Calculated properties

* MnWO4 (space group Cm, monoclinic): BEEF-vdW total magnetic moment per atom 0.00 μ_B/atom
* NaMgHgSbTe (space group P3m1, trigonal): r2SCAN+rVV10 compression modulus 34 GPa